Crystal & Symmetry & System & Method & Remark & EA [eV] \\
\hline
Mg$_{2}$HgZn$_{2}$Se$_{5}$ & No. 119 & (100) facet, 4.1 Å thick film & PBEsol+D3 & - & 3.39 \\
LiC$_{2}$HO$_{2}$ & No. 2 & (110) facet, 8.9 Å thick film & LDA & - & 3.98 \\
CuC$_{4}$N$_{2}$H$_{4}$Cl$_{2}$ & - & copper-site mercury in a sheet, 1 in every 4 substituted & r²SCAN+D3(BJ)-ATM & - & 4.82 \\
Al$_{2}$PAs & No. 166 & (11$\bar{2}$0) facet, 7.2 Å thick film & HSE06 & - & 4.71 \\
Tl2SeCl2Br4 & I4/m & (101) surface, 5.8 Å film & HSE06 & - & 4.40 \\
SnPtS$_{2}$Se$_{2}$ & No. 12 & isolated sheet, 1 monolayer & LDA & doubtful & 4.88 \\
Zr$_{6}$PS$_{9}$Te$_{2}$ & - & isolated sheet, mid pair & r2SCAN & - & 4.95 \\
InRhO$_{3}$ perovskite & - & (001) facet, 5.3 Å thick film & HSE03 & - & 4.49 \\
SrZn$_{2}$P$_{2}$ & No. 164 & (11$\bar{2}$0) facet, 8.1 Å thick film & PBEsol & - & 2.71 \\
Hf3Pt2Se10 & C2/m & sheet, 2 layers & HSEsol & - & 4.60 \\
RbAu2PSe4 & I222 & (001) surface, 13.1 Å film & HSE06 & - & 3.26 \\
Al$_{4}$PAsSb$_{2}$ & No. 156 & (11$\bar{2}$0) facet, 6.2 Å thick film & r2SCAN & - & 4.42 \\